Simulation summary

| crystal | space group | theory | result |
|---|---|---|---|
| Cd₂Zn₃SSe₄ | R3m | MACE-MPA-0 (machine-learned potential) | V/N 25.5 A^3/atom |
| K₂PdF₃Cl | Amm2 | DD-r²SCANH | calculated direct gap Eg,dir 5.722 eV |